Simulation summary

rev-vdW-DF2 gives cubic RbCdBr3 in Pm-3m a longitudinal acoustic velocity (polycrystalline average) of 3.245 km/s, a transverse acoustic velocity v_T in polycrystalline form of 1.732 km/s and a Debye temperature (elastic) of 178.4 K. DFT-PBE gives zincblende GaSb in F-43m (remark: doubtful: the k-mesh, or the interpolation on it, may be too coarse) a longitudinal acoustic velocity (polycrystalline average) of 3.644 km/s, a transverse acoustic velocity v_T in polycrystalline form of 1.882 km/s and a Debye temperature (elastic) of 201.8 K. Experiment gives it a longitudinal speed of sound of 4.26 km/s (298 K), a transverse speed of sound of 2.52 km/s and a Debye temperature of 267 K. DFT-PBE predicts that rock-salt CaS in Fm-3m has a longitudinal acoustic velocity (polycrystalline average) of 6.534 km/s, a transverse acoustic velocity v_T in polycrystalline form of 3.910 km/s and a Debye temperature (elastic) of 450.5 K. PET-OMat-S (machine-learned potential) predicts that cubic Co3Fe in Pm-3m has a longitudinal acoustic velocity (polycrystalline average) of 5.705 km/s, a transverse acoustic velocity v_T in polycrystalline form of 2.952 km/s and a Debye temperature (elastic) of 441.6 K. DFT-r2SCAN predicts that Nowotny–Juza LiZnP has a longitudinal acoustic velocity (polycrystalline average) of 6.258 km/s, a transverse acoustic velocity v_T in polycrystalline form of 3.924 km/s and a Debye temperature (elastic) of 516.1 K. SevenNet-0+D3(BJ) (machine-learned potential) gives AlGa3B2P6 in Pm a longitudinal acoustic velocity (polycrystalline average) of 6.198 km/s, a transverse acoustic velocity v_T in polycrystalline form of 3.064 km/s and a Debye temperature (elastic) of 399.6 K. DFT-PBE gives monoclinic ordered BeAl1.5Ga0.5O4 in Pm a longitudinal acoustic velocity (polycrystalline average) of 8.518 km/s, a transverse acoustic velocity v_T in polycrystalline form of 4.353 km/s and a Debye temperature (elastic) of 656.0 K. DFT-PBEsol predicts that RuCoNi in P3m1 has a longitudinal acoustic velocity (polycrystalline average) of 6.342 km/s, a transverse acoustic velocity v_T in polycrystalline form of 3.451 km/s and a Debye temperature (elastic) of 507.2 K. DFT-r2SCAN predicts that tetragonal Si2Ge5C in P-42m has a longitudinal acoustic velocity (polycrystalline average) of 6.253 km/s, a transverse acoustic velocity v_T in polycrystalline form of 3.779 km/s and a Debye temperature (elastic) of 464.7 K. PET-OMat-S (machine-learned potential) gives B1 CsI a longitudinal acoustic velocity (polycrystalline average) of 1.898 km/s, a transverse acoustic velocity v_T in polycrystalline form of 1.023 km/s and a Debye temperature (elastic) of 86.46 K. When CsI (CsCl type, Pm-3m) is measured, the longitudinal speed of sound is 2.225 km/s (286 K, Hill average from single-crystal constants, ultrasonic pulse) and the transverse speed of sound is 1.276 km/s (286 K, Hill average of single-crystal elastic constants, ultrasonic pulse). When CsI (Pm-3m) is measured, the Debye temperature is 124 K (single crystal). PET-OMAD-S (machine-learned potential) gives monoclinic ordered Sn0.5GeSi1.5N4 in Pm a longitudinal acoustic velocity (polycrystalline average) of 7.413 km/s, a transverse acoustic velocity v_T in polycrystalline form of 4.060 km/s and a Debye temperature (elastic) of 589.2 K. DFT-PBE gives InAlSbAs in P3m1 (remark: doubtful: the k-mesh, or the interpolation on it, may be too coarse) a longitudinal acoustic velocity (polycrystalline average) of 4.103 km/s, a transverse acoustic velocity v_T in polycrystalline form of 2.218 km/s and a Debye temperature (elastic) of 237.7 K. DFT-PBEsol predicts that rhombohedral SrCa2Ga3Ge3H3 in R3 has a longitudinal acoustic velocity (polycrystalline average) of 4.860 km/s, a transverse acoustic velocity v_T in polycrystalline form of 3.004 km/s and a Debye temperature (elastic) of 379.9 K. DFT-PBEsol gives Y2HfB6 in R-3m a longitudinal acoustic velocity (polycrystalline average) of 8.044 km/s, a transverse acoustic velocity v_T in polycrystalline form of 5.217 km/s and a Debye temperature (elastic) of 764.4 K. SevenNet-l3i5 (machine-learned potential) predicts that monoclinic ordered Ga0.8Al0.2As0.2P0.6Sb0.2 in Cm has a longitudinal acoustic velocity (polycrystalline average) of 5.072 km/s, a transverse acoustic velocity v_T in polycrystalline form of 2.825 km/s and a Debye temperature (elastic) of 329.7 K. DFT-PBEsol predicts that B1 PbTe has a longitudinal acoustic velocity (polycrystalline average) of 3.153 km/s, a transverse acoustic velocity v_T in polycrystalline form of 1.813 km/s and a Debye temperature (elastic) of 186.2 K. Experimentally, it has a longitudinal speed of sound of 2910 m/s (rock-salt, ultrasonic), a transverse speed of sound of 1610 m/s (rock-salt, ultrasonic) and a Debye temperature of 130 K (rock salt, 300 K). MACE-MPA-0 (machine-learned potential) predicts that LaFeO3 in Pm-3m has a longitudinal acoustic velocity (polycrystalline average) of 6.723 km/s, a transverse acoustic velocity v_T in polycrystalline form of 3.756 km/s and a Debye temperature (elastic) of 538.7 K. PET-OMAD-S (machine-learned potential) gives rocksalt TiC a longitudinal acoustic velocity (polycrystalline average) of 9.839 km/s, a transverse acoustic velocity v_T in polycrystalline form of 5.593 km/s and a Debye temperature (elastic) of 862.4 K. Measurements on it find a longitudinal speed of sound of 10.09 km/s (ceramic, 96% dense, pulse-echo ultrasonic), a transverse speed of sound of 6.1 km/s (ceramic, 96% dense, pulse-echo ultrasonic) and a Debye temperature of 916 K (single crystal). GFN1-xTB (tight binding) gives cubic Si7C in P-43m a longitudinal acoustic velocity (polycrystalline average) of 8.736 km/s, a transverse acoustic velocity v_T in polycrystalline form of 4.753 km/s and a Debye temperature (elastic) of 592.7 K. PET-MAD-S 1.6+D3(BJ) (machine-learned potential) predicts that orthorhombic ordered Al0.25In0.75P0.5As0.25Sb0.25 in Pmm2 has a longitudinal acoustic velocity (polycrystalline average) of 4.519 km/s, a transverse acoustic velocity v_T in polycrystalline form of 2.450 km/s and a Debye temperature (elastic) of 272.9 K. PET-OMat-S (machine-learned potential) gives monoclinic Al5GaPAs2Sb3 in Pm a longitudinal acoustic velocity (polycrystalline average) of 5.077 km/s, a transverse acoustic velocity v_T in polycrystalline form of 2.925 km/s and a Debye temperature (elastic) of 325.5 K. PET-MAD-S 1.6+D3(BJ) (machine-learned potential) predicts that GaBAl10N12 in P1 has a longitudinal acoustic velocity (polycrystalline average) of 10.37 km/s, a transverse acoustic velocity v_T in polycrystalline form of 6.079 km/s and a Debye temperature (elastic) of 932.2 K. PET-MAD-S 1.6 (machine-learned potential) gives In4Ga2AsP2Sb3 in P1 a longitudinal acoustic velocity (polycrystalline average) of 4.111 km/s, a transverse acoustic velocity v_T in polycrystalline form of 2.294 km/s and a Debye temperature (elastic) of 249.3 K. MACE-MPA-0 (machine-learned potential) predicts that Si-I has a longitudinal acoustic velocity (polycrystalline average) of 8.156 km/s, a transverse acoustic velocity v_T in polycrystalline form of 4.639 km/s and a Debye temperature (elastic) of 561.7 K. As measured, Si (Fd-3m) has a longitudinal speed of sound of 8.98 km/s (cubic, 0 K), a transverse speed of sound of 5.3 km/s (cubic) and a Debye temperature of 625 K (diamond type).